Simulation summary

We ran r2SCAN+U on CsMnPO3F3 in C2221 and found that its computed band gap Eg is 1.55 eV.

We ran DFT (r2SCAN) on Pd2Ag3Au4 in C2/m and found that its imaginary part of the interband dielectric function at 0.5 eV is 89, its imaginary part of the interband dielectric function at 0.75 eV is 42, its imaginary part of the interband dielectric function at 1 eV is 18, its imaginary part of the interband dielectric function at 1.25 eV is 14, its imaginary part of the interband dielectric function at 1.5 eV is 14 and its imaginary part of the interband dielectric function at 2 eV is 12.